1. Ni₄BP (No. 123): r2SCAN Fermi-level density of states 0.49 per eV per atom